Simulation summary

Formula  System  Method  Remark  Result
polar orthorhombic (Pca2_1) ZrO2, Ca on 3.12% of cation sites, compensating O vacancies on 1.56% of O sites, uncompensated O vacancies on 3.12% of O sites  fully relaxed, one Zr31CaO61 SQS, uniform shift-across (SA) switching path through Pbcm, O passing through the cation planes  HSE06 on r²SCAN+rVV10 geometries  not checked against measurements  ΔEsw (switching barrier) 161.5 meV per formula unit
β-Si3N4(0001) surface with 6.0 NH2/nm² and 6.0 NH/nm²  reaction N-InMe2* + N2H4 → N-InMe(NHNH2)* + CH4 (co-reactant's ligand exchange; following N-H* + InMe3 → N-InMe2* + CH4; the grafted In is bonded to one N and two NH2 of the surface), in-plane supercell area of 1.50 nm²  rev-vdW-DF2//r²SCAN+rVV10  r2SCAN+rVV10 missed its lab check on barriers  saddle-point energy relative to the reactant asymptote 0.75 eV; reverse barrier from the adsorbed products 1.44 eV
2H-AlN  Ag on the Al site (Ag_Al), charge 0, spin 1, about C1 symmetry, nucleus: N with 3 Al at 1.87 to 1.89 Å and 1 Ag at 2.17 Å, with the most spin  r²SCAN on HSE06 geometries  in a test radical the isotropic part was over 25% off the all-electron value  ¹⁴N isotropic hyperfine coupling constant 15.7 MHz; nitrogen-14 anisotropic hyperfine parameter (A∥ − a)/2 10.7 MHz
(Sr, Hf)-codoped w-GaN with Sr on 8.33% and Hf on 8.33% of cation sites  relaxed lattice parameters and positions (zero stress), one Ga40Sr4Hf4N48 SQS, no configurational averaging  r²SCAN+rVV10  not checked against measurements  low-frequency dielectric constant for E ⊥ c, clamped cell 10.71; ε∥(0) for E ∥ c at fixed strain 12.52
amorphous In-Ga-Zn oxide (In:Ga:Zn = 1:3:6)  In atom (neighbours O at 2.08, 2.21, 2.23, 2.24, 2.25 and 2.25 Å; nearest metal Zn at 3.08 Å; 5.99 Å from the defect) at an O vacancy holding one H (charge 0; as H on metal; the missing O was bonded to 1 In, 1 Ga and 2 Zn; nearest metals Ga at 1.9 Å, Zn at 2.0 Å, Zn at 2.3 Å, In at 2.8 Å and Ga at 3.6 Å)  r2SCAN  a learned potential made the glass; it may ionize in a larger cell; this form is never the stable one in HSE06  site-projected s spin magnetisation (PAW sphere) 0.002 electrons; p component of the local spin magnetization in the PAW sphere 0.000 electrons; l = 2 spin population in the atom's PAW augmentation sphere 0.000 electrons
splitting of the silicon–hydrogen bond of SiH(GeH3)(OH)–H (a cluster mimicking SiGe) by the HF2⁻ anion in water  3 extra explicit H2O, [etchant] = 1 M, associative pathway  LC-ωPBE-D3(BJ)/SMD//B3LYP-D4  this method missed its lab check  ΔG of the reactant complex vs. separated reactants (25 °C) 23.5 kJ mol⁻¹; activation free energy from the separated reactants to the first transition state (Si–F bond formation) at 25 °C 61.3 kJ mol⁻¹; ΔG of the adduct intermediate with respect to the separate reactants at 25 °C 31.1 kJ mol⁻¹; G_rel of the second TS (Si–H bond rupture with H transfer, 25 °C, zero at the isolated reactants) 63.0 kJ mol⁻¹; Gibbs free energy of the product complex relative to the separated reactants at 25 °C -77.4 kJ mol⁻¹
Ta_W in a-W39Si23N38  mean value over the sites sampled  RPBE on r²SCAN geometries  not checked against measurements; a learned potential made the glass  formation energy of the substitutional atom, bulk Ta and W references -1.12 eV
SrO-terminated tetragonal SrTiO3(001), initially bare, with 5.0 O per nm² each replaced by 2 F  surface area of 1.21 nm² per cell  HSE06//r²SCAN+rVV10  a rebuilt layer, which a real surface needn't reach  valence-band maximum (VBM) of the upper half-slab on the absolute vacuum scale -6.35 eV; local LUMO energy in the slab's upper half (vacuum level as zero) -2.90 eV